## bare TiN(100), Ru atom (bonded to 6 C, and to N of the surface) of intact adsorbed (benzene)(1,3-cyclohexadiene)ruthenium, coverage 0.86 per nm²
PBEsol ΔSCF on r2SCAN+rVV10 geometries results
remark: its lab check passed, but had no case like this; partly dissociated, with a bond stretched by over 18%; its calibration, in a metal, may not carry over; less sure for a transition metal in a compound
binding energy of the Ru 3d5/2 photoemission line (zero at the Fermi level, calibrated using one measured line): 279.94 eV

## ordered Hf0.5Zr0.5O2 [Pc], substitutional Ga on the Hf site, polar orthorhombic phase, Hf and Zr in alternate (001) planes, charge -2, spin 1/2, about C1 symmetry, nucleus: O with 2 Zr at 2.06 to 2.16 Å and 1 Hf at 2.09 Å, 2.67 Å from the atom with the most spin
PBEsol on HSE06 geometries results
remark: this charge is never the stable one
isotropic part of the ¹⁷O hyperfine tensor: -28.1 MHz
anisotropic ¹⁷O hyperfine coupling constant b (A∥ = a + 2b): -3.12 MHz
Voronoi spin population of the atom: 0.040 electrons

## AlH2(EtCp) adsorbed on Al/Ni-terminated NiAl(110)
detailed balance with unit sticking on RPBE//rev-vdW-DF2 results
remark: the same calculation in rev-vdW-DF2 missed its lab check on binding energies; some starts fell apart, so it may be short-lived
log10 k_des(200 °C) in s⁻¹: 4.9
log10 k_des(300 °C) in s⁻¹: 7.1
log10 k_des(400 °C) in s⁻¹: 8.6

## a-GaZnO (Ga:Zn = 2:1), O atom (bonded to 2 Ga and 1 Zn; 2.44 Å from the defect) at interstitial H (charge -1; as a hydroxyl; nearest metals Ga at 2.5 Å, Ga at 2.5 Å, Zn at 2.6 Å, Zn at 2.7 Å and Ga at 3.1 Å)
HSE06 on r2SCAN geometries results
remark: such values missed their lab check; a learned potential made the glass; metals trap two of the electrons, and in HSE06 such forms are almost never as stable as charge +1; includes a lasting rearrangement of the glass
NQCC C_Q for ¹⁷O: 5.23 MHz

## InGaZnO4 [P2/m], Zn on the Ga site, Ga and Zn ordered in rows, charge +1, spin 1, about Cs symmetry, nucleus: In with 6 O at 2.16 to 2.23 Å, 4.68 Å from the atom with the most spin
PBEsol on HSE06 geometries results
¹¹⁵In nuclear quadrupole coupling constant: 189 MHz
Voronoi spin population of the atom: -0.001 electrons

## monoclinic (P21/c) ZrO2 with Sr on 6.25% of the cation sites and compensating vacancies on 3.12% of the O sites, with the dopants filling adjacent cation planes in turn, normal to the polar phase's c axis, stress-free, Zr30Sr2O62 cell
r2SCAN+rVV10 results
Sr effective coordination number: 4.9
mean bond distance of Sr to its bonded neighbours: 2.370 Å
Zr effective coordination number: 6.7
mean bond distance of Zr to its bonded neighbours: 2.142 Å
O effective coordination number: 3.4
mean bond distance of O to its bonded neighbours: 2.147 Å

## wurtzite Al0.67Sc0.33N containing 8.33 at.% yttrium relative to total cations, (0001)-oriented film at +1% biaxial strain, single Al28Sc16Y4N48 special quasirandom structure, lowest unconstrained polarization-switching path found for 48 formula units
DFT-r2SCAN results
remark: not checked against measurements
barrier height for polarization switching: 53.5 meV per formula unit

## gaseous CMe, name: methylcarbon
CCSD(T)//ωB97X-D3(BJ) results
remark: not checked against measurements
vertical ionization energy: 8.69 eV
adiabatic ionization energy: 8.45 eV
electron affinity (vertical): 0.17 eV
first VDE of the corresponding monoanion: 0.63 eV

## gas-phase dissociation HfI(NMe2) → Hf(NMe2) + I
PBE0-D3(BJ)//ωB97X-D3(BJ) results
remark: not checked against measurements; includes a large, rough spin-orbit shift
bond dissociation energy at 0 K: 3.72 eV

## Si3N4 (amorphous, 4.3 NH2 + 4.3 NH per nm²), F atom (bonded to Si of the surface) of reacted MoF6 (split into F5Mo (on N) and F (on Si)), θ = 0.86 nm⁻²
r2SCAN ΔSCF on r2SCAN+rVV10 geometries results
remark: its lab check passed, but had no case like this; one small patch, and a learned potential made the glass; the surface is metastable, as it has a lower form; other products may be lower
F 1s binding energy (referenced to the vacuum level of the adsorbate-free surface, calibrated to one measured line): 690.24 eV

## rutile TiO2 with 1 Al for Ti and 1 interstitial H in 8 formula units, lowest arrangement found, (110) film at 0% biaxial strain, space group P1
r2SCAN+rVV10 results
remark: not checked against measurements
ΔE_strain relative to the unstrained structure: 0.0 meV per formula unit
mean in-plane stress (positive for tension): 0.0 GPa

## D03 Cu3Al, structure optimized with r2SCAN
DFT-r2SCAN results
remark: the lattice has imaginary phonons at 295 K in one or more functionals
areal ballistic conductance for transport normal to the (001) plane: 1.04 ×10¹⁵ S/m²
areal ballistic conductance for transport normal to the (110) plane: 1.02 ×10¹⁵ S/m²
areal ballistic conductance for transport normal to the (111) plane: 1.08 ×10¹⁵ S/m²

## the gas-phase reaction SiMe2(OMe)2 → SiHMe2(OMe) + HCHO
PBE0-D3(BJ) results
remark: not checked against measurements
reaction enthalpy change, ΔH_rxn (298 K): 209.0 kJ mol⁻¹
molar reaction entropy Δ_rS_m at 298 K and 1 bar: 162 J/(mol K)

## amorphous InGaZn4O7 with an amorphous Al2O3 overlayer, O atom (bonded to 1 H at 0.97 Å and 3 Al at 1.98 to 2.10 Å; bonded to the added H; 1.7 Å into the amorphous Al2O3 from the interface) at an O vacancy with added 2 H (charge +4; 0.1 Å into the amorphous InGaZn4O7 from the interface) in a stack
PBEsol ΔSCF on HSE06 geometries results
remark: atoms' shifts narrowly missed their lab check; one small model of the interface; includes a wider rearrangement of the stack; the passivant doesn't stay bonded at the defect
O 1s binding energy shift with respect to the same atom without the defect: 3.64 eV
O 1s chemical shift due to initial-state effects, relative to the same atom in the defect-free system: 3.55 eV
core-hole screening contribution to the O 1s shift with respect to the same atom in the absence of the defect: 0.09 eV

## Ta/N co-substituted polar orthorhombic HfO2, Ta at 3.12% of the cation sublattice and N at 1.56% of the anion sublattice, zero stress, single Hf31TaO63N SQS, single domain, axis 1 ∥ long axis, axis 3 ∥ P (fluorite reference)
DFT (LDA) results
remark: not checked against measurements
33 component of the piezoelectric stress tensor e: -1.42 C m⁻²
31 component of the piezoelectric stress tensor e: -1.34 C m⁻²
32 component of the piezoelectric stress tensor e: -1.38 C m⁻²
15 component of the piezoelectric stress tensor e: -0.19 C m⁻²
24 component of the piezoelectric stress tensor e: 0.73 C m⁻²

## gaseous Nb(NtBu)H, name: (tert-butylimido)hydridoniobium
r2SCAN-D4//ωB97X-D3(BJ) results
remark: not checked against measurements; a ground state's spin is unsure
adiabatic electron affinity (AEA): 0.78 eV
first VDE of the corresponding monoanion: 1.15 eV

## rutile TiO2, (110) film strained 25% of the way to the lattice of RuO2, space group Cmmm
r2SCAN+rVV10 results
remark: not checked against measurements; its symmetry isn't settled
relative contribution of O orbitals to the VB edge: 0.98
Ti contribution to the conduction band minimum: 0.97

## the gas-phase dissociative ionization e⁻ + Ir(C2H4)(CO) → Ir(CO)⁺ + C2H4 + 2 e⁻
B2GP-PLYP-D3(BJ)//ωB97X-D3(BJ) results
remark: not checked against measurements
E_th (thermochemical, 0 K): 10.46 eV

## gaseous TiFCl2, name: dichlorofluorotitanium
ωB97X-D3(BJ) results
Hirshfeld partial charge on titanium: 0.59 e
Hirshfeld partial charge on fluorine: -0.23 e
Hirshfeld charge q(Cl) per atom: -0.18 e
Ti Hirshfeld spin population: 0.99
F Hirshfeld spin population: 0.00
Hirshfeld spin on each Cl: 0.01

## Cl-loss channel forming MoCl4(OH)⁻ in DEA to gaseous MoCl5(OH)
r2SCAN-D4//ωB97X-D3(BJ) results
remark: not checked against measurements
E_th (thermochemical, 0 K): -2.05 eV

## gaseous Fe(OH), name: hydroxoiron
ωB97M-V//ωB97X-D3(BJ) results
remark: not checked against measurements; a ground state's spin is unsure
vertical ionization energy: 7.55 eV
adiabatic ionization energy: 7.44 eV
electron affinity (vertical): 1.22 eV
adiabatic electron affinity (AEA): 1.30 eV

## the gas-phase dissociation InMe2(SiMe3)⁺ → InMe2 + SiMe3⁺
ωB97M-V//ωB97X-D3(BJ) results
remark: not checked against measurements
energy of dissociation at 0 K: 1.49 eV

## α-cristobalite SiO2(101) with 4.9 Si-CH3 per nm², surface Si atom (bonded to 3 O, and to N of the adsorbate; 2.1 Å below the adsorbate-free surface's top heavy atom) beside reacted Sn(NMe2)4 (split into C7H21N3Sn (with CH3 from the slab, with no bond to the surface) and C2H6N (on Si)), coverage 0.61 per nm²
r2SCAN+rVV10 results
remark: other products may be lower
shortest Si–O bond length: 1.61 Å
max. Si-O bond distance: 1.63 Å
d(Si–N_ads): 1.70 Å

## fluorinated rutile SnO2(110), with 4.7 terminal F and 4.7 bridging F per nm², after adsorbing 4.7 HF per nm², 1.29 nm² cell
RPBE//r2SCAN+rVV10 results
remark: a rebuilt layer, which a real surface needn't reach; sensitive to the slab's thickness
change in the vacuum level from the unmodified surface, with potentials aligned deep in the slab: -0.28 eV